Computed values

We ran r²SCAN+rVV10 on monoclinic HfSSe in C2/m, No. 12 (strained +3.6% in shear between [010] and [100]) and found that its lowest optical-branch frequency at the BZ center (negative for an imaginary mode) is 56.39 cm-1. We ran PET-OMat-S (machine-learned potential) on monoclinic SnSi$_{5}$ in C2/m, No. 12 and found that its lowest optical-branch frequency at the BZ center (negative for an imaginary mode) is 47.59 cm-1.